| Compound | Symmetry | Theory | Result |
|---|---|---|---|
| Y3Au2 | P4/mbm, no. 127 | r2SCAN meta-GGA | yttrium 4d density of states at the Fermi energy per eV per yttrium atom 1.61; gold 5d density of states at the Fermi energy per eV per gold atom 0.077 |
| Ba2ScNbS6 | R-3m | r2SCAN meta-GGA | mean atomic volume 24.6 Å³ per atom |
| CaPaAsO2 | I4mm, no. 107 | r²SCAN shifted to the HSE06 gap | n(E ⊥ c) at 589 nm 3.87; index of refraction for c-polarized light (589 nm) 3.81 |
| ScRhPtAu | Pmmm, no. 47 | r2SCAN meta-GGA | number of electrons in occupied 5d states per Au atom 9.6; occupied Au 5d band center relative to the Fermi level -4.90 eV |